CaLiAs [P-6m2, hexagonal] was studied in PET-OMAD-S (machine-learned potential), where its single-crystal elastic constant C44 equals 19.24 GPa, its Poisson's ratio (Hill) equals 0.220, its speed of sound (longitudinal, polycrystalline) equals 5.122 km s⁻¹, its polycrystalline shear wave velocity equals 3.070 km s⁻¹ and its Debye temperature from elastic wave velocities equals 367.8 K.
MnCr5 [Cmmm] was studied in DFT-PBEsol, where its theoretical density equals 7.894 g cm⁻³, its average nearest-neighbor distance equals 2.423 Å, its unit-cell edge length a equals 3.965 Å, its b-axis lattice constant equals 11.92 Å, its unit-cell parameter c equals 2.804 Å and its average distance from the Mn site to its 8 nearest neighbors equals 2.432 Å.
S7O6F30 [R-3, rhombohedral] was studied in rVV10, where its minimum optical phonon frequency ω_min at the Γ point (imaginary modes negative) equals 33.47 1/cm.
MgGa2Se2S2 [C2] (on the lattice of MgAl2Se2S2) was studied in MACE-MPA-0+D3(BJ) (machine-learned potential), where its bulk modulus B equals 51 GPa.